[r²SCAN on HSE06 geometries] β-Ga2O3, (H_i + Fe_Ga) complex, charge 0, spin 2, on the Ga site with 6 O at a mean 2.00 Å, about C1 symmetry, nucleus: Fe with 6 O at 1.99 to 2.30 Å, part of the defect and with the most spin (remark: transition-metal guests' couplings missed their lab check; the orbital term is left out, and may be large): ⁵⁷Fe Fermi contact coupling = -16.5 MHz, iron-57 axial hyperfine constant (A∥ − A_iso)/2 = 5.41 MHz